First-principles data

## TiGaLaO₅ (space group C2/c, no. 15)
r²SCAN results
m*h (14° off [101]): 1.3 mₑ
m*h (10° off [101̄]): 3.0 mₑ
hole mass along the b-axis: 7.1 mₑ

## IrPdAcO₆ (space group P3̄1c, no. 163)
r²SCAN results
hole effective mass in the ab plane: 10 mₑ

## C₃₄H₃₂N₂S₂ (space group P1̄, no. 2)
r2SCAN+rVV10 results
effective hole mass mh parallel to [011̄]: 0.72 mₑ

## Ir₃RhK₄S₈ (space group R3̄m, no. 166)
r²SCAN results
hole effective mass in the ab plane: 0.99 mₑ
hole eff. mass (c direction): 2.0 mₑ

## V₃Ba₂HP₆O₂₂ (space group P1̄, no. 2)
r2SCAN+U results
effective hole mass parallel to a: 6.0 mₑ

## Fr₅HF₄ (space group I4/m, no. 87)
r2SCAN+rVV10 results
hole effective mass in the ab plane: 39 mₑ
hole eff. mass (c direction): 0.50 mₑ

## Fe5Ti3O12 (space group P1)
r2SCAN+U results
m* of holes at 2° from the normal to (100): 9.0 mₑ
hole effective mass mh* at 4° from the b* axis: 36 mₑ

## Ba2GeAs2 (space group P21/c)
r2SCAN+rVV10 results
m* of holes at 7° from the normal to (100): 0.58 mₑ
hole effective mass mh* at 7° from [001]: 1.2 mₑ
hole mass along the b-axis: 1.3 mₑ

## NbIr₃Ba₄O₁₂ (space group R3̄m, no. 166)
r²SCAN results
hole effective mass in the ab plane: 2.2 mₑ
hole eff. mass (c direction): 2.6 mₑ

## CdRb₄Cl₆ (space group R3̄c, no. 167)
r2SCAN+rVV10 results
hole effective mass in the ab plane: 7.0 mₑ
hole eff. mass (c direction): 12 mₑ

## C₂₄H₃₂FeN₈O₄ (space group P1̄, no. 2)
r2SCAN+rVV10 results
hole effective mass mh* at 7° from [001]: 44 mₑ

## AuBa₂As (space group R3m, no. 160)
r2SCAN+rVV10 results
hole effective mass in the ab plane: 4.8 mₑ
hole eff. mass (c direction): 6.0 mₑ

## Rh2S3 (space group R-3c)
r²SCAN results
hole effective mass in the ab plane: 1.2 mₑ
hole eff. mass (c direction): 0.82 mₑ

## BaSrO2 (space group P4/mmm)
r²SCAN results
hole effective mass in the ab plane: 0.67 mₑ
hole eff. mass (c direction): 13 mₑ

## SnCrF₅ (space group Immm, no. 71)
r2SCAN+U results
hole eff. mass (c direction): 0.74 mₑ
effective hole mass parallel to a: 1.2 mₑ
hole mass along the b-axis: 6.4 mₑ

## Li₂Cs₂SiO₄ (space group P1̄, no. 2)
r²SCAN results
m*h (19° off [101̄]): 3.4 mₑ
m*h (12° off [101]): 4.5 mₑ
effective mass of holes at 7° to the b-axis: 26 mₑ

## Rb2Pt(OH)6 (space group R-3)
r²SCAN results
hole effective mass in the ab plane: 11 mₑ
hole eff. mass (c direction): 8.1 mₑ

## C₁₀H₈Ag₃ClN₂O₄S₂ (space group C2/c, no. 15)
r2SCAN+rVV10 results
mh* (10° from c*): 1.2 mₑ
hole effective mass at 10 degrees from the crystallographic a direction: 2.2 mₑ

## HfPdF₆ (space group P3̄1c, no. 163)
r²SCAN results
hole effective mass in the ab plane: 35 mₑ
hole eff. mass (c direction): 21 mₑ

## TlKF₂ (space group P2₁/m, no. 11)
r²SCAN results
effective hole mass parallel to a: 0.55 mₑ
hole mass along the b-axis: 0.99 mₑ
hole eff. mass (c direction): 2.2 mₑ

## Ta₄SrO₁₁ (space group P6₃22, no. 182)
r²SCAN results
hole effective mass in the ab plane: 3.1 mₑ
hole eff. mass (c direction): 8.7 mₑ

## SnMnF₄ (space group I4₁md, no. 109)
r2SCAN+U results
hole effective mass in the ab plane: 3.5 mₑ
hole eff. mass (c direction): 18 mₑ

## Co₃K₄F₁₂ (space group C2/m, no. 12)
r2SCAN+U results
effective hole mass parallel to a: 20 mₑ
hole mass along the b-axis: 28 mₑ

## Cs2KLaBr6 (space group P21/c)
r2SCAN+rVV10 results
hole mass along the b-axis: 12 mₑ
hole effective mass at 12 degrees from the crystallographic a direction: 21 mₑ
mh* (12° from c*): 32 mₑ

## MgCa₂SrF₈ (space group P2/m, no. 10)
r²SCAN results
hole effective mass mh* at 10° from [001]: 5.4 mₑ
hole mass along the b-axis: 8.2 mₑ
m* of holes at 10° from the normal to (100): 18 mₑ

## W₃Eu₂O₁₂ (space group C2/c, no. 15)
r²SCAN results
m*h (16° off [101̄]): 8.8 mₑ
m*h (8° off [101]): 13 mₑ
hole mass along the b-axis: 24 mₑ

## Bi3CmS6 (space group P21/m)
r2SCAN+rVV10 results
effective hole mass parallel to a: 0.67 mₑ
hole mass along the b-axis: 1.3 mₑ
out-of-plane hole effective mass (⊥ ab): 6.6 mₑ

## Nb₃O₂Cl₅ (space group Pnnm, no. 58)
r²SCAN results
effective hole mass parallel to a: 3.7 mₑ
hole mass along the b-axis: 3.8 mₑ
hole eff. mass (c direction): 12 mₑ

## alpha-Cr₂BaO₇
r²SCAN results
m*h (9° off [101̄]): 18 mₑ
mh* (21° from c*): 29 mₑ
hole mass along the b-axis: 30 mₑ

## PdAsS (space group Pbcn)
r2SCAN+rVV10 results
effective hole mass parallel to a: 0.98 mₑ
hole mass along the b-axis: 1.7 mₑ
hole eff. mass (c direction): 3.1 mₑ

## C₁₃H₂₀Br₂N₄Ni (space group P1̄, no. 2)
r2SCAN+rVV10 results
m*h (6° off [11̄0]): 6.2 mₑ
m*h (9° off [110]): 34 mₑ
mh* (9° from c*): 49 mₑ

## NpPbCsO₆ (space group Imma, no. 74)
r²SCAN results
hole mass along the b-axis: 1.8 mₑ
effective hole mass parallel to a: 2.5 mₑ
hole eff. mass (c direction): 3.9 mₑ